| compound | symmetry | case | theory | remark | result |
|---|---|---|---|---|---|
| dissociative electron attachment to gas-phase WOCl₄(OH₂) yielding WOCl₃(OH₂)⁻ + Cl | - | - | PBE0-D3(BJ)//ωB97X-D3(BJ) | not checked against measurements; a ground state's spin is unsure | thermochemical threshold E_th(0 K) 0.90 eV |
| NH₃ attack on SiF₃-F with Si–F cleavage in water | - | explicit solvation by 3 further H2O, 1 mol dm⁻³ etchant, by an associative mechanism | LC-ωPBE-D3(BJ)/SMD//B3LYP-D4 | this method missed its lab check | Gibbs energy of the fourth transition state relative to the separated reactants (Si-F breaks and 3 H transfers, 25 °C) 5.5 kJ/mol; free energy of the product complex with respect to the isolated reactants at 25 °C -17.7 kJ mol⁻¹ |
| β-Si3N4(0001) with 6.0 NH2 and 6.0 NH per nm² | - | Ta atom (bonded to 5 Cl, and to N of the surface) of intact adsorbed TaCl5, coverage 0.67 per nm² | r²SCAN on r²SCAN+rVV10 geometries | a bond of the surface opens; less sure, as electrons probably drifted into a level that the hole pulls down | Bader charge of Ta with the core hole (hole charge included) 2.28 e; Bader electrons gained by the adsorbate upon core-hole creation (overestimates the charge transfer) 0.47 |
| lone nickel adatom on monolayer MoS₂ | - | - | rev-vdW-DF2 | the same calculation in r2SCAN+rVV10 missed its lab check on metal adatoms; the program warned about an electronic state | energy change on adsorbing an isolated atom on the surface (negative if bound) -3.424 eV |
| a shorted capacitor of wurtzite AlN (0001) between CoSi2(110) electrodes | - | 8 cation planes thick, fluorite-type CoSi2 strained to fit the film, abrupt single-domain model | LDA on r²SCAN+rVV10 geometries | not checked against measurements | out-of-plane electric field E_z inside the film (negative if antiparallel to P) 5.7 MV/cm |
| MeSH adsorbed on α-cristobalite SiO2(101) with 4.9 single silanols per nm² | - | undissociated, 0.61 molecules/nm² | rev-vdW-DF2//r²SCAN+rVV10 | the same calculation in r2SCAN+rVV10 missed its lab check | adsorption energy E_ads (negative = exothermic) -0.51 eV |
| h-boron nitride | - | Ti interstitial (Tiᵢ), each chemical potential set to the energy per atom of the pure element | r²SCAN+rVV10 with HSE06 band edges | a lower state may be missing; not checked against measurements | E_form (E_F at midgap) 2.42 eV; equilibrium charge state for a mid-gap Fermi level 1 e |
| trigonal yttrium oxide fluoride | - | Ru replacing Y (Ru_{Y}) | DD-RSH-CAM | - | nearest-neighbour distance d_NN of Ru (neighbour: O), charge 0 1.88 Å; ruthenium displacement from the lattice site in the 0 charge state 0.85 Å; nearest-neighbour distance d_NN of Ru (neighbour: O), charge -1 1.97 Å; ruthenium displacement from the lattice site in the -1 charge state 1.00 Å; nearest-neighbour distance d_NN of Ru (neighbour: O), charge -2 2.04 Å; ruthenium displacement from the lattice site in the -2 charge state 1.10 Å |
| layered hexagonal phase of Al₀.₆₇Sc₀.₃₃N with an yttrium cation fraction of 8.33%, constrained to stay flat | - | fully relaxed, single Al₂₈Sc₁₆Y₄N₄₈ SQS | DFT-PBEsol | not checked against measurements | a-axis length 3.490 Å; lattice parameter c 4.360 Å |
| Cu_2 cluster on Si(111):H with each top-layer Si atom bonded to one H | - | lowest-energy structure found, unreacted with the surface | HSE06+D3(BJ)//r²SCAN+rVV10 | the same calculation in r2SCAN+rVV10 missed its lab check; an atom lies within the surface; includes the cost of raising sunken adatoms to the surface; rests on an intact structure that is metastable against reacting with the surface | average adatom–adatom binding energy per atom of the cluster, isolated-adatom reference (positive = attractive) -0.05 eV; reaction energy for cluster(N) → cluster(N−1) + isolated adatom, all adsorbed -0.10 eV |
| amorphous oxide with a metal composition of In:Ga:Zn = 2:1:1 | - | In atom (neighbours O at 2.06, 2.09, 2.10, 2.22 and 2.35 Å; nearest metal Ga at 3.12 Å), melt-quench model no. 4, without defects | r²SCAN ΔSCF | not checked against measurements; a learned potential made the glass | In 3d core-level shift (CLS) from the mean In binding energy in the pristine film 0.14 eV |
| reaction Ti(cyclo[CCHCHCHCH])* → Ti* + cyclo[CCHCHCHCH]* on Si-terminated TiSi(210) (axes b < c < a) | - | - | RPBE//rev-vdW-DF2 | this method puts whole depositions too far uphill | energy change of the surface reaction, each species adsorbed on its own 1.35 eV |
| amorphous InZnO_x (In/Zn = 1/3) | - | O atom (bonded to 1 In and 3 Zn; 3.58 Å from the defect) at interstitial H (charge +1; as a hydroxyl; nearest metals Zn at 2.5 Å, Zn at 2.5 Å, Zn at 2.6 Å, Zn at 2.6 Å and Zn at 2.6 Å) | HSE06 on r²SCAN geometries | such values missed their lab check; a learned potential made the glass; includes a lasting rearrangement of the glass | nuclear quadrupole coupling constant C_Q of ¹⁷O 2.64 MHz |
| hexagonal elemental ruthenium | P6₃/mmc, No. 194 | stretched along [21̄1̄0], otherwise unconstrained | DFT-r2SCAN | - | volume change at 1% tensile strain 0.5 %; volume change at 2.5% tensile strain 1.3 %; volume change at 5% tensile strain 2.6 %; volume change at 7.5% tensile strain 3.8 %; volume change at 10% tensile strain 4.8 %; volume change at 12.5% tensile strain 5.5 % |
| B4 zinc monoxide | - | N replacing O complexed with F replacing O (N_{O}–F_{O}), charge +1, spin 1/2, about Cs symmetry, nucleus: Zn with 1 N at 1.91 Å and 2 O at 1.92 Å, 1.91 Å from the atom with the most spin | PBEsol on HSE06 geometries | the isotropic part lacks core polarization | a_iso(⁶⁷Zn) -23.8 MHz; axial hyperfine parameter b(⁶⁷Zn) (where A∥ = a + 2b) -3.64 MHz |
| an adatom of H on free-standing monolayer 2H-WS2 | - | - | rev-vdW-DF2 | the same atoms are lower as another defect; such values missed their lab check | ε(0/+1) − E_v 0.92 eV; E_c − ε(0/+1) 0.94 eV; vacuum-aligned ε(+1/0) -5.01 eV |
| free-standing (101) slab of polar orthorhombic (Pca21) Hf₀.₅Zr₀.₅O₂ with 8 cation layers | - | polarized along c, alternating planes of hafnium and zirconium, 2 oxygen per 37 Å² of each face exchanged for 2 fluorine apiece | r²SCAN+rVV10 | not checked against measurements; it may have no barrier to the lower form; only metastable | Δd_1,2/d_bulk (cation layers counted from the positive-polarization face) -17.3 %; Δd_2,3/d_bulk (cation layers counted from the positive-polarization face) 12.9 %; Δd_3,4/d_bulk (cation layers counted from the positive-polarization face) -3.7 %; Δd_4,5/d_bulk (cation layers counted from the positive-polarization face) 2.6 %; Δd_5,6/d_bulk (cation layers counted from the positive-polarization face) -0.6 %; Δd_6,7/d_bulk (cation layers counted from the positive-polarization face) 3.3 % |
| tetragonal polymorph of HfO₂ (P42/nmc) with cerium replacing 12.5% of the host cations | - | fully relaxed, single Hf₂₈Ce₄O₆₄ SQS | DFT-r2SCAN | the same calculation in r2SCAN+rVV10 missed its lab check; the tetragonal cell is distorted, and is tetragonal only on average | direction-averaged clamped-strain static permittivity 27.4; smallest principal value of ε_r^S (static) 24.5; intermediate principal static dielectric constant at constant strain 28.2; largest principal low-frequency dielectric constant, clamped (fixed strain) 29.5 |
| interstitial Co atom in organosilicate glass (SiCOH) with CH3:Si = 1:1 | - | q = +1, cell-to-cell mean | DFT-r2SCAN | not checked against measurements; the glass is a bond-switching model; a saddle is unconfirmed | activation barrier for moving 10 Å from the ground-state site 0.91 eV |
| aqueous conversion of [Ce(C3H3O4)(H2O)7]²⁺ (capped square antiprismatic, doublet, ligand bound by 2 carboxyl O, protonated at carboxyl O) to [Ce(C3H3O4)(H2O)8]²⁺ (tricapped trigonal prismatic, doublet, ligand bound by 1 carboxyl O, protonated at carboxyl O) | - | balanced by liquid water; ligand, in any protonation state: malonate | LC-ωPBE-D3(BJ)/SMD//B3LYP-D4 with no outer waters | not checked against measurements | standard ΔG at 25 °C 8.9 kJ mol⁻¹ |
| F_Rh defect 0.2 Å beneath the Al/Rh-terminated (110) surface of RhAl | - | F displaced from the lattice site after relaxation | RPBE on rescaled rev-vdW-DF2 geometries | the same calculation in rev-vdW-DF2 missed its lab check on pure metals | formation energy of substitutional F on the Rh site relative to HF(g) − 1/2 H₂(g) and Rh(s) 0.75 eV; energy of the impurity at this site relative to the same kind of site 4.3 Å deep (negative means more stable here) -2.69 eV |
| amorphous In-Ga-Zn oxide (In:Ga:Zn = 1:1:4) | - | Zn atom (bonded to 4 O; 3.81 Å from the defect) at interstitial H (charge -1; as a hydroxyl; nearest metals Zn at 2.5 Å, In at 2.5 Å, Zn at 2.6 Å, Zn at 2.6 Å and In at 2.7 Å) | DFT-r2SCAN | not checked against measurements; a learned potential made the glass; it may ionize in a larger cell; metals trap two of the electrons, and in HSE06 such forms are almost never as stable as charge +1; includes a lasting rearrangement of the glass; without the cell's charged background, about 0.2 eV higher per unit of positive charge; with the core hole its sign may differ | Zn 1s BE shift (initial state only) vs. mean Zn BE of the defect-free film 0.36 eV; initial-state Zn 1s core-level binding energy shift relative to the same atom in the defect-free structure 0.19 eV |
| pristine (1̄11) facet of m-HfO₂ | - | one impact of a neutral 15 eV Ar atom, projectile launched perpendicular to the surface, aimed to miss oxygen 1.2 Å deep by 0.80 Å and hafnium 1.2 Å deep by 1.59 Å, 0 K substrate, depths taken from the highest host atom, negative above it | r²SCAN molecular dynamics | one trajectory, not a mean | instantaneous penetration depth of the projectile at 1.3 fs -2.94 Å; instantaneous penetration depth of the projectile at 8.9 fs -2.29 Å; instantaneous penetration depth of the projectile at 16.6 fs -1.64 Å; instantaneous penetration depth of the projectile at 24.3 fs -0.99 Å; instantaneous penetration depth of the projectile at 32.9 fs -0.36 Å; instantaneous penetration depth of the projectile at 41.6 fs 0.04 Å |
| hexagonal AlCTi₂ | P6₃/mmc, No. 194 | Si diffusion by exchange with a vacancy, substitutional on the Al site, paired with V_Al | DFT-r2SCAN | not checked against measurements | E_b(solute–vacancy), with E_b > 0 for attraction 0.13 eV |